Q: What does r2SCAN meta-GGA give for a Cr_Ba center in tetragonal BaTiO3 (remark: the perfect host is probably unstable at 0 K)?
A: The nearest-neighbour Cr–O distance, charge state +4 is 1.56 Å, the displacement of Cr from the lattice site in charge state +4 is 1.26 Å, the nearest-neighbour Cr–O distance, charge state +3 is 1.53 Å, the displacement of Cr from the lattice site in charge state +3 is 1.22 Å, the nearest-neighbour Cr–O distance, charge state +1 is 1.87 Å and the displacement of Cr from the lattice site in charge state +1 is 1.18 Å.